Computed values

At the DFT (PBEsol) level, Zr4RuOsSi4 (Cm) shows a PBEsol orientation-averaged coefficient of linear thermal expansion α at 300 K in the full quasiharmonic approximation of 6.9 ppm/K and a PBEsol percentage of the other modes' thermal expansion cancelled at 300 K by phonons that stiffen on expansion of 0.0 %.

At the PBEsol, fully quasi-harmonic level, NbZrC2 (R-3m) shows a PBEsol orientation-averaged coefficient of linear thermal expansion α at 300 K in the full quasiharmonic approximation of 5.8 ppm/K.

According to PBEsol, fully quasi-harmonic, TiP-type ZrAs has a PBEsol orientation-averaged coefficient of linear thermal expansion α at 300 K in the full quasiharmonic approximation of 8.3 ppm/K.

According to DFT (PBEsol), Nb2Ti3Si3C (P6_3/mcm) has a PBEsol orientation-averaged coefficient of linear thermal expansion α at 300 K in the full quasiharmonic approximation of 7.1 ppm/K and a PBEsol percentage of the other modes' thermal expansion cancelled at 300 K by phonons that stiffen on expansion of 0.0 %.

According to DFT (PBEsol), Hf3SiN (Cmcm) has a PBEsol orientation-averaged coefficient of linear thermal expansion α at 300 K in the full quasiharmonic approximation of 6.7 ppm/K and an abs(mean αL) (PBEsol, 300 K) of 6.5 ppm/K.

According to PBEsol, fully quasi-harmonic, IrTh2Ge2 (C2/m) has a PBEsol orientation-averaged coefficient of linear thermal expansion α at 300 K in the full quasiharmonic approximation of 9.1 ppm/K.

According to PBEsol, fully quasi-harmonic, OsLaPO (P4/nmm) has a PBEsol orientation-averaged coefficient of linear thermal expansion α at 300 K in the full quasiharmonic approximation of 7.2 ppm/K.

At the DFT (PBEsol) level, BaSi (Cmcm) shows a PBEsol orientation-averaged coefficient of linear thermal expansion α at 300 K in the full quasiharmonic approximation of 13.8 ppm/K and a PBEsol percentage of the other modes' thermal expansion cancelled at 300 K by phonons that stiffen on expansion of 4 %.

At the DFT (PBEsol) level, Ni2H3 (P-3m1) shows a PBEsol orientation-averaged coefficient of linear thermal expansion α at 300 K in the full quasiharmonic approximation of 27.4 ppm/K and a PBEsol percentage of the other modes' thermal expansion cancelled at 300 K by phonons that stiffen on expansion of 0.0 %.

At the DFT (PBEsol) level, La7Sn2Sb5 (I4/mmm) shows a PBEsol orientation-averaged coefficient of linear thermal expansion α at 300 K in the full quasiharmonic approximation of 9.7 ppm/K, a PBEsol percentage of the other modes' thermal expansion cancelled at 300 K by phonons that stiffen on expansion of 10 % and a PBEsol thermal expansion mismatch with 8 × 10⁻⁶/K (average linear coefficient from 300 to 1000 K) of 1.5 ppm/K.

According to DFT (PBEsol), MgDy2Si2 (P4/mbm) has a PBEsol orientation-averaged coefficient of linear thermal expansion α at 300 K in the full quasiharmonic approximation of 10.7 ppm/K, a PBEsol percentage of the other modes' thermal expansion cancelled at 300 K by phonons that stiffen on expansion of 0.0 % and an abs(mean αL) (PBEsol, 300 K) of 10.3 ppm/K.

At the PBEsol, fully quasi-harmonic level, InPd2Mg2 (P4/mbm) shows a PBEsol orientation-averaged coefficient of linear thermal expansion α at 300 K in the full quasiharmonic approximation of 21.0 ppm/K.

At the DFT (PBEsol) level, MoP2 (C2/m) shows a PBEsol orientation-averaged coefficient of linear thermal expansion α at 300 K in the full quasiharmonic approximation of 6.5 ppm/K and a PBEsol percentage of the other modes' thermal expansion cancelled at 300 K by phonons that stiffen on expansion of 0.0 %.

At the DFT (PBEsol) level, La3Th5P8 (R-3m) shows a PBEsol orientation-averaged coefficient of linear thermal expansion α at 300 K in the full quasiharmonic approximation of 6.9 ppm/K and a PBEsol percentage of the other modes' thermal expansion cancelled at 300 K by phonons that stiffen on expansion of 2 %.

At the DFT (PBEsol) level, BaC6 (P6/mmm) shows a PBEsol orientation-averaged coefficient of linear thermal expansion α at 300 K in the full quasiharmonic approximation of 4.5 ppm/K and a PBEsol percentage of the other modes' thermal expansion cancelled at 300 K by phonons that stiffen on expansion of 12 %.

According to PBEsol, fully quasi-harmonic, BeNbSi (P6_3/mmc) has a PBEsol orientation-averaged coefficient of linear thermal expansion α at 300 K in the full quasiharmonic approximation of 8.1 ppm/K.